Crystal  Symmetry  Functional  Result
La₆Mg₅In  Cmmm  r²SCAN  ΔE_f -0.22 eV atom⁻¹
Y₂CuSb₄  P-4m2  r²SCAN+rVV10  calculated E_g 0.00 eV